formula; space group; case; method; remark; result
am-SiO2 with a surface F concentration of 4.1 at./nm²; -; "C atom (bonded to 2 H and 2 C; one of 2 alike) of intact adsorbed BuNH2, surface coverage 0.69 nm⁻²"; PBEsol ΔSCF on r²SCAN+rVV10 geometries; "not checked against measurements; one small patch, and a learned potential made the glass; the surface is metastable, as it has a lower form"; core-level C 1s binding-energy shift (relative to C bonded to 2 H and 2 C in gaseous BuNH2, a mean over 2 such atoms) 0.56 eV
bare m-ZrO2(-111) surface; -; C atom (bonded to 2 O, and to O and Zr of the surface) of intact adsorbed CO2, surface coverage 0.75 nm⁻²; PBEsol ΔSCF on r²SCAN+rVV10 geometries; "not checked against measurements; less sure, as electrons probably drifted into a level that the hole pulls down"; ΔBE(C 1s) vs. gas-phase CO2 (reference C bonded to 2 O) -3.02 eV
clean Cu(111) surface; -; C atom (bonded to 3 H and N) of intact adsorbed HNEtMe, surface coverage 1.14 nm⁻²; RPBE ΔSCF on r²SCAN+rVV10 geometries; not checked against measurements; core-level C 1s binding-energy shift (relative to C bonded to 3 H and N in gaseous HNEtMe, after adding the adsorbate-free surface's work function) -0.84 eV
hydroxylated monoclinic HfO2(-111), with 2.3 terminal OH and 2.3 bridging OH per nm²; -; "C atom (in C7H11NZr; bonded to H, 2 C and Zr; one of 5 alike) of the adsorbed product of the step O-H* + O-Zr(C5H5)(NMe2)2* → (O)2Zr(C5H5)(NMe2)* + HNMe2 (earlier: ZrCp(NMe2)3 binds at O-H and loses NMe2 as HNMe2), coverage 0.76 per nm²"; PBEsol ΔSCF on r²SCAN+rVV10 geometries; "not checked against measurements; the product may have lower forms"; C 1s binding energy shift with respect to C bonded to H, 2 C and Zr in the free CpZr(NMe2)3 molecule -0.47 eV
clean Ta(110) surface; -; "C atom (in C2H5Al; bonded to 2 H and Al, and to 2 Ta of the surface) of reacted AlMe2Cl (split into C2H5Al (on Ta), H (on Ta) and Cl (on Ta)), surface coverage 0.81 nm⁻²"; RPBE ΔSCF on r²SCAN+rVV10 geometries; "not checked against measurements; other products may be lower"; ΔBE(C 1s) vs. C bonded to 3 H and Al in AlMe2Cl(g) (adsorbate-free surface work function added) -1.98 eV
alpha-Al2O3; R-3c; C on Al's site next to La on Al's site, charge +1, atom: C with 3 O at 1.29 to 1.30 Å and 1 La at 3.26 Å, part of the defect; r²SCAN ΔSCF; "such values missed their lab check; less sure, as charge may have moved towards the hole"; "C 1s core-level binding energy shift relative to substitutional C on the Al site in charge state +1 -0.13 eV; final-state contribution to the C 1s core-level shift relative to C on the Al site in charge state +1 -0.11 eV"
clean (100) surface of germanium with p(2×2) ordering of buckled dimers; -; "C atom (in C6H18N3Ti; bonded to 3 H and N; one of 6 alike) of the adsorbed product of the step Ti(NMe2)4 → Ti(NMe2)3* + NMe2*, surface coverage 0.78 nm⁻²"; HSE06 ΔSCF on r²SCAN+rVV10 geometries; "not checked against measurements; the product may have lower forms"; C 1s binding energy shift with respect to C bonded to 3 H and N in gaseous tetrakis(dimethylamido)titanium, average of 8 such atoms -0.22 eV
nitrided SiO2 on the (0001) and (000-1) faces of 4H-SiC; -; "C atom (bonded to 4 Si at 1.81 to 1.90 Å; 2.6 Å from the defect's centre; 4.0 Å into the 4H-SiC from the interface at the Si face (0001) of 4H-SiC) at interstitial H (charge +1; 2.0 Å into the 4H-SiC from the interface at the Si face (0001) of 4H-SiC) in a stack"; PBEsol ΔSCF on HSE06 geometries; "atoms' shifts narrowly missed their lab check; one small model of the interface"; "C 1s XPS chemical shift from the mean binding energy in the defect-free 4H-SiC interior 0.44 eV; C 1s initial-state shift with respect to the average binding energy in the interior of the 4H-SiC without the defect 0.46 eV; screening term in ΔE_B(C 1s), with the mean line inside the defect-free 4H-SiC taken as zero -0.02 eV"
amorphous InGaZnO4 with 6.9 OH per nm²; -; "C atom (in C8H23N2Si; bonded to 2 H, N and C; one of 4 alike) of reacted SiH2(NEt2)2 (turned into C8H23N2Si (with H from the slab, on Ga and O)), coverage 0.43 per nm²"; r²SCAN ΔSCF on r²SCAN+rVV10 geometries; "not checked against measurements; one small patch, and a learned potential made the glass; the surface is metastable, as it has a lower form; other products may be lower"; "core-level C 1s binding-energy shift relative to C bonded to 2 H, N and C in gaseous SiH2(NEt2)2 -0.40 eV; initial-state part of the C 1s shift (relative to C bonded to 2 H, N and C in gaseous SiH2(NEt2)2) 0.53 eV; final-state (screening) part of the C 1s shift (relative to C bonded to 2 H, N and C in gaseous SiH2(NEt2)2) -0.93 eV"
clean Ir(111) surface; -; "C atom (in C6H14NSi; bonded to 3 H and C; one of 4 alike) of reacted SiH3(NiPr2) (split into C6H14NSi (on Ir) and 3 × H (on Ir)), surface coverage 0.98 nm⁻²"; RPBE ΔSCF on r²SCAN+rVV10 geometries; "not checked against measurements; other products may be lower; the hole is probably overscreened in this small cell; a charge-transfer final state, so the main line may lie higher"; C 1s binding energy shift with respect to C bound to 3 H and another C in gaseous SiH3(NiPr2) (adsorbate-free surface's work function added) -0.18 eV
bare Si0.5Ge0.5(100), with buckled dimers (p(2×2)); -; "C atom (in C5MoO5; bonded to O and Mo; one of 5 alike) of reacted Mo(CO)6 (split into C5MoO5 (on Ge and Si) and CO (on Si)), coverage 0.82 per nm²"; PBEsol ΔSCF on r²SCAN+rVV10 geometries; "not checked against measurements; one random arrangement of the alloy; other products may be lower; less sure, as electrons probably drifted into a level that the hole pulls down"; C 1s XPS chemical shift vs. C bonded to O and Mo in gaseous molybdenum hexacarbonyl -1.90 eV
amorphous Ta2O5 with 4.7 OH groups/nm²; -; "C atom (in CH3Al; bonded to 3 H and Al) of the adsorbed product of the step O-H* + O-AlMe2* → (O)2AlMe* + CH4 (earlier: AlMe3 monomer binds at O-H and loses Me as CH4), surface coverage 0.79 nm⁻²"; PBEsol ΔSCF on r²SCAN+rVV10 geometries; "not checked against measurements; one small patch, and a learned potential made the glass; the surface is metastable, as it has a lower form; the product may have lower forms"; C 1s photoelectron binding-energy shift ΔE_b, taking C bonded to 3 H and Al in gaseous (CH3)3Al as zero -1.27 eV
pristine TiN(100); -; "C atom (in CH3; bonded to 3 H, and to Ti of the surface) of the adsorbed product of the step AlMe2(OiPr) → AlMe(OiPr)* + Me*, surface coverage 0.86 nm⁻²"; PBEsol ΔSCF on r²SCAN+rVV10 geometries; "not checked against measurements; the program warned about the relaxation's electronic state; the product may have lower forms; the hole is probably overscreened in this small cell"; C 1s core-level shift vs. C bonded to 3 H and Al in gaseous AlMe2(OiPr) (adsorbate-free surface work function added) -3.59 eV
4H-silicon carbide; -; B_Si-Cl_C pair, 4H polytype, charge +2, on the Si site with 4 C at 1.88 to 1.89 Å and the C site with 4 Si at 1.88 to 1.90 Å, atom: C with 1 B at 1.64 Å and 3 Si at 1.90 to 1.93 Å, 1.6 Å from the defect; r²SCAN ΔSCF; such values missed their lab check; "C 1s BE shift referenced to the same crystallographic site in the pristine host 0.85 eV; C 1s core-level binding energy shift relative to the average over C sites in the perfect crystal 0.82 eV; initial-state component of the carbon 1s XPS chemical shift, referenced to the same crystallographic site in the defect-free host 0.87 eV; final-state relaxation contribution to the C 1s BE shift from the perfect-lattice value at the same site -0.02 eV"
clean NiSi(010) (Pnma setting, b the shortest axis); -; "C atom (bonded to 2 H, N and C; C-N 1.47 Å, C-C 1.52 Å; one of 2 alike) of intact adsorbed SiH2(NEt2)2, surface coverage 0.44 nm⁻²"; RPBE ΔSCF on r²SCAN+rVV10 geometries; "not checked against measurements; the thin slab distorts; the surface is metastable, as it has a lower form; a charge-transfer final state, so the main line may lie higher"; core-level C 1s binding-energy shift (relative to C bonded to 2 H, N and C in gaseous SiH2(NEt2)2, after adding the adsorbate-free surface's work function) -0.36 eV
bare Cu2O(111); -; "C atom (in C6H16NSi; bonded to 3 H and C; one of 4 alike) of reacted SiH3(NiPr2) (split into C6H16NSi (on Cu and O) and H (on Cu)), coverage 0.81 per nm²"; HSE06 ΔSCF on r²SCAN+rVV10 geometries; "not checked against measurements; another termination may be more stable; the surface is metastable, as it has a lower form; includes a rearrangement of the slab; other products may be lower"; ΔE_B(C 1s) relative to C coordinated by 3 H and one C in SiH3(NiPr2) gas -0.16 eV